Computed values

Crystal  System  Theory  Remark  Result
the reaction HCHO* → HCO* + H* on Ir(111) precovered with 3.1 acac per nm²  1.61 nm² cell, acac: acetylacetonate  harmonic transition-state theory on optB88-vdW//rev-vdW-DF2  the same calculation in rev-vdW-DF2 missed its lab check on clean surfaces' barriers; the layer rearranges into a lower form than its reference; the layer has a lower arrangement that the search missed; the layer rearranges into a higher form than its reference, and a lower one may exist; the search may have missed a lower arrangement of the layer; the saddle is mainly another motion than the bond's breaking  log10(k_rev/s⁻¹) at 300 °C, per site at unit coverages 7.7
gaseous WCl3  name: tungsten trichloride  G0W0@ωB97X-D3(BJ)//ωB97X-D3(BJ)  not checked against measurements  binding energy of occupied level 7 counted down from the HOMO, degenerate levels counted once 13.9 eV; binding energy of occupied level 8 counted down from the HOMO, degenerate levels counted once 14.5 eV; binding energy of occupied level 9 counted down from the HOMO, degenerate levels counted once 25.1 eV; binding energy of occupied level 10 counted down from the HOMO, degenerate levels counted once 25.4 eV